ZnMn12Al7Si11O44(AsO4) (P1) by r²SCAN+U → ρ_calc 4.30 g/cm³
tetragonal Ti4NiCd2 (I4/mmm) by r²SCAN → ρ_calc 6.62 g/cm³, energy relative to competing phases 10 meV/atom, cohesive energy of the solid 3.81 eV/atom, N(E_F) 0.40 per eV per atom
tetragonal Be13C5N2 (P4/mmm) by r²SCAN → ρ_calc 2.34 g/cm³, energy relative to competing phases 33 meV/atom, cohesive energy of the solid 5.33 eV/atom
orthorhombic Ba2Sr2O(O2)3 (Pmma) by r²SCAN+rVV10 → ρ_calc 5.10 g/cm³, energy relative to competing phases 64 meV/atom, cohesive energy of the solid 4.83 eV/atom